DFT results

formula & space group & case & functional & remark & result \\
\hline
La$_2$ScRhO$_6$ & P2$_1$/c & (001) surface, terminated by a half layer of La$_2$O$_2$, with 2 O beneath, from the bulk band edges & HSE06 & - & CBM depth below vacuum 0.35 eV \\
Nb3Se4 & P63/m & dilute Mn solute & r2SCAN & it replaces Nb & enthalpy of dissolution per solute atom at saturation 0.82 eV; volume change 6.8 Å³ per solute atom; magnetic moment of the solute atom 4.1 Bohr magnetons \\
α-quartz SiO$_2$ & P3$_2$21 & Hf$_{Si}$–S$_{O}$ pair & PBE0 & the host may rearrange around Hf_Si–S_O(+2); S_O(+2) may not be converged; the host may rearrange around S_O(+2) & pairing energy for (Hf$_{Si}$-S$_{O}$)$^{2+}$ formed from Hf$_{Si}^{0}$ + S$_{O}^{2+}$ (energy released on pairing) 1.73 eV \\
Ag$_2$GeO$_3$ & P2$_1$2$_1$2$_1$ & C$_{O}$ center, site 4a at 0.19 0.64 0.71, in equilibrium with the phases into which the crystal would decompose & r2SCAN with HSE06 band edges & - & E$_f$(q = +2, E$_F$ = E$_{VBM}$) 7.70 eV; E$_f$(q = +1, E$_F$ = E$_{VBM}$) 8.12 eV; E$_f$(q = 0, E$_F$ = E$_{VBM}$) 8.82 eV; E$_f$(q = -1, E$_F$ = E$_{VBM}$) 10.22 eV; E$_f$(q = -2, E$_F$ = E$_{VBM}$) 12.19 eV \\